Calculated properties

Compound & Space group & Functional & Lowest optical phonon at the zone centre (negative if imaginary) [cm⁻¹] \\
\hline
V6CuPd & Pm-3 & SevenNet-0 (machine-learned potential) & 107.0 \\
TaNi2In & Fm-3m & r²SCAN & 138.5 \\